Calculated properties

At the r2SCAN+rVV10 level, Zn2BiLi3O6 [P3112] shows a density of 6.37 g/cm³, an energy above competing phases of 12 meV/atom and a cohesive energy of 4.01 eV/atom. At the DFT (r2SCAN) level, the AlZnCu2Pt4 (112) surface [P4/mmm] shows an adsorption energy of H by r2SCAN of -0.70 eV, an adsorption energy of OH by r2SCAN of -0.48 eV and an adsorption energy of H less that of OH by r2SCAN of -0.23 eV.